DFT results

r²SCAN on r²SCAN+rVV10 geometries gives one Kr atom in SiO₂ (amorphous, ordinary density, from bond switching) (diffusion bottleneck of a single cell, in an Si7O7 ring, centered 2.22 Å from the closest atom of the guest-free glass, closest contact d(Kr–O) = 2.69 Å) (remark: the same calculation in r2SCAN+rVV10 missed its lab check on average over such films; the glass is a bond-switching model) a bottleneck energy of the easiest permeation path through the glass, relative to the permeant in vacuum of 2.29 eV and a diffusion activation energy E_D (maximum along the most favourable pathway through the glass, measured from the most stable site) of 2.37 eV.

PBE0-D3(BJ) on r²SCAN+rVV10 geometries gives one HCl molecule in porous OSG (SiCOH) with CH3/Si = 2/3 (Si₂₇C₁₈O₄₅H₅₄ cell) (at the limiting aperture of a single model cell, centered 3.03 Å from the closest atom of the undeformed glass, with a nearest contact of 2.36 Å from diffusant H to network H) (remark: not checked against measurements; the glass is a bond-switching model; the gas only turns or shifts at the saddle; the top is approximate, as no saddle converged) a bottleneck energy of the easiest permeation path through the glass, relative to the permeant in vacuum of -0.24 eV and a diffusion activation energy E_D (maximum along the most favourable pathway through the glass, measured from the most stable site) of 0.19 eV.

r²SCAN+rVV10 gives one CO molecule in hydrogenated amorphous carbon (a-C:H) with 36% H (modelled as C96H54) (remark: not checked against measurements; the glass is a bond-switching model; for the intact gas, which may also react with the glass; in some cells a lower path may be missing) a gas permeation barrier, taken as the maximum insertion energy along the easiest path through the glass with respect to the free gas (median of 5 supercells) of 1.65 eV, a zero-point-corrected permeation barrier (maximum along the most favorable pathway through the glass, referenced to the isolated gas-phase species, median of 5 simulation cells) of 1.71 eV, a median diffusion activation energy E_D (5 cells, maximum along the most favourable pathway through the glass, measured from the most stable site) of 1.57 eV and a diffusion barrier height ΔE‡ + ΔZPE (highest point of the easiest path through the glass minus the lowest site, median of 5 cells) of 1.60 eV.